Simulation summary

At the r2SCAN+D3(BJ) level, C incorporated on the O sublattice (C_O) (4-fold site) in orthorhombic BaNb₄O₆ [Cmmm] (1/18 substitution) shows a near-Fermi-level density of states (DOS, window half-width ≈ 0.4 eV) of 0.282 states/eV per atom.
According to HSE, hexagonal PdPtSn [P6̄2m] (remark: doubtful) has a near-Fermi-level density of states (DOS, window half-width ≈ 0.4 eV) of 0.223 states/eV per atom.
According to GAM, Ag substituting for Au (site 1 of 3) in Ba2Au4Sn3Sb [C222] (1 in 12) has a near-Fermi-level density of states (DOS, window half-width ≈ 0.4 eV) of 0.468 states/eV per atom.
At the r²SCAN level, Bi substituting for In (4-fold site) in Pt3In7 [Im-3m] (1 in 28) shows a near-Fermi-level density of states (DOS, window half-width ≈ 0.4 eV) of 0.237 states/eV per atom.
According to SOGGA, orthorhombic CaCu₂O₃ [Pmmn] (remark: doubtful: the average over energy may be far from the value at the Fermi level itself, and can even change the other way) has a near-Fermi-level density of states (DOS, window half-width ≈ 0.4 eV) of 0.282 states/eV per atom.
According to r²SCAN, monoclinic Ir₂O₁₂Y₅ [C2/m] has a near-Fermi-level density of states (DOS, window half-width ≈ 0.4 eV) of 0.199 states/eV per atom, a spin polarization near the Fermi level of -80.59 % and a largest on-site spin moment of 0.750 μ_B.
According to r²SCAN, tetragonal In₄La₃Y [P4/mmm] has a near-Fermi-level density of states (DOS, window half-width ≈ 0.4 eV) of 0.614 states/eV per atom.
At the BLYP level, gamma-AlTi shows a near-Fermi-level density of states (DOS, window half-width ≈ 0.4 eV) of 0.897 states/eV per atom.
According to r²SCAN, Pb incorporated on the Al sublattice (Pb_Al) in L21 AlCo₂Ti (1/8 substitution) has a near-Fermi-level density of states (DOS, window half-width ≈ 0.4 eV) of 0.339 states/eV per atom, a spin polarization near the Fermi level of 77.69 %, a net magnetic moment of the simulation cell (spin only) of 9 μ_B and a largest on-site spin moment of 1.005 μ_B.
According to LDA, L10 IrTa has a near-Fermi-level density of states (DOS, window half-width ≈ 0.4 eV) of 0.725 states/eV per atom.
According to r2SCAN+D3(BJ)-ATM, orthorhombic MoNb₁₁ [Cmmm] has a near-Fermi-level density of states (DOS, window half-width ≈ 0.4 eV) of 1.280 states/eV per atom.
At the r²SCAN level, a neutral missing Mn atom (V_Mn) in cubic MnTa₃ [Pm3̄n] (supercell of 32 atoms) shows a near-Fermi-level density of states (DOS, window half-width ≈ 0.4 eV) of 0.933 states/eV per atom.
At the LDA level, a neutral missing W atom (Va_W) in orthorhombic S₃SeVW [Imm2] (supercell of 24 atoms) shows a near-Fermi-level density of states (DOS, window half-width ≈ 0.4 eV) of 0.536 states/eV per atom, a spin polarization near the Fermi level of -3.16 %, a net magnetic moment of the simulation cell (spin only) of 2.041 μ_B and a largest on-site spin moment of 0.509 μ_B.
At the HSEsol level, monoclinic As₂SbSe₆ [C2/c] shows a near-Fermi-level density of states (DOS, window half-width ≈ 0.4 eV) of 0.227 states/eV per atom.
At the GGA-PBEsol level, Zr6RhSn [Pm-3] shows a near-Fermi-level density of states (DOS, window half-width ≈ 0.4 eV) of 1.103 states/eV per atom.
According to GGA-PBEsol, a neutral missing La atom (V_La) in tetragonal AgAu₃La₂Sn₄ [P4̄m2] (supercell of 30 atoms) has a near-Fermi-level density of states (DOS, window half-width ≈ 0.4 eV) of 0.410 states/eV per atom.
At the r²SCAN level, a neutral Ag antisite on the Cu site (Ag_Cu) (site 1 of 6) in monoclinic Ag₅AlCu₆ [Cm] (supercell of 36 atoms) (remark: doubtful) shows a near-Fermi-level density of states (DOS, window half-width ≈ 0.4 eV) of 0.260 states/eV per atom.
According to r2SCAN+SOC, trigonal CoSn₂Ta₆ [P31m] has a near-Fermi-level density of states (DOS, window half-width ≈ 0.4 eV) of 0.565 states/eV per atom.
According to TM, a neutral Fe vacancy in a sheet of FePd2O6 (36-atom cell) has a near-Fermi-level density of states (DOS, window half-width ≈ 0.4 eV) of 0.350 states/eV per atom, a spin polarization near the Fermi level of -85.84 %, a net magnetic moment of the simulation cell (spin only) of 10 μ_B and a largest on-site spin moment of 2.070 μ_B.
At the r2SCAN+SOC level, tetragonal Pd₅Ti₃ [P4/mmm] shows a near-Fermi-level density of states (DOS, window half-width ≈ 0.4 eV) of 0.699 states/eV per atom.
According to r2SCAN+SOC, Pb incorporated on the Bi sublattice (Pb_Bi) in cubic AuBiPd₂ [Fm3̄m] (1/8 substitution) has a near-Fermi-level density of states (DOS, window half-width ≈ 0.4 eV) of 0.348 states/eV per atom.
According to GGA-PBEsol, Pb incorporated on the Mg sublattice (Pb_Mg) in tetragonal AgLaMgY [P4mm] (1/8 substitution) has a near-Fermi-level density of states (DOS, window half-width ≈ 0.4 eV) of 0.999 states/eV per atom.
According to WC, Lu incorporated on the Y sublattice (Lu_Y) in hexagonal CuMgY [P6̄2m] (16.7% Lu doping) has a near-Fermi-level density of states (DOS, window half-width ≈ 0.4 eV) of 0.828 states/eV per atom.
At the HLE17 level, triclinic Sb₂Se₃Sn₄Te₅ [P1] shows a near-Fermi-level density of states (DOS, window half-width ≈ 0.4 eV) of 0.406 states/eV per atom.
According to HLE17, tetragonal GaSrY [P4/nmm] has a near-Fermi-level density of states (DOS, window half-width ≈ 0.4 eV) of 0.629 states/eV per atom.
At the optB88-vdW level, Ta incorporated on the Sr sublattice (Ta_Sr) in tetragonal Ca₂Ga₂Sr [I4/mmm] (1/5 substitution) shows a near-Fermi-level density of states (DOS, window half-width ≈ 0.4 eV) of 0.790 states/eV per atom.
At the HSE level, Ge incorporated on the Si sublattice (Ge_Si) in tetragonal Si₂V [I4/mmm] (1/18 substitution) shows a near-Fermi-level density of states (DOS, window half-width ≈ 0.4 eV) of 0.319 states/eV per atom.
According to HSE06+D3(BJ), monoclinic La₂MoSTe₄ [Pm] has a near-Fermi-level density of states (DOS, window half-width ≈ 0.4 eV) of 0.415 states/eV per atom.
According to r²SCAN, Mo substituting for Nb in A15 Nb3Al [Pm-3n] (1 in 24) has a near-Fermi-level density of states (DOS, window half-width ≈ 0.4 eV) of 1.168 states/eV per atom.
According to HSE06+D3(BJ), a neutral Pt vacancy (site 1 of 3) in TaPt3S4Se4 [P3m1] (36-atom cell) has a near-Fermi-level density of states (DOS, window half-width ≈ 0.4 eV) of 0.318 states/eV per atom.
At the rev-vdW-DF2 level, a neutral missing Pd atom (V_Pd) (next to 6 Nb and 6 Pd) in tetragonal Nb₄Pd₅ [I4/mmm] (supercell of 27 atoms) shows a near-Fermi-level density of states (DOS, window half-width ≈ 0.4 eV) of 0.847 states/eV per atom.
At the rMS-RPBEl level, O incorporated on the C sublattice (O_C) in orthorhombic CHf₃Sb [Cmcm] (1/6 substitution) shows a near-Fermi-level density of states (DOS, window half-width ≈ 0.4 eV) of 0.389 states/eV per atom.